First-principles data

CrNi2Pd in F222
functional: DFT (PBEsol)
ρ: 9.666 g/cm³
mean nearest-neighbor separation: 2.542 Å
length of lattice vector a: 5.083 Å
unit-cell parameter b: 5.088 Å
c: 7.329 Å
average Pd-site bond length (12 nearest neighbors): 2.559 Å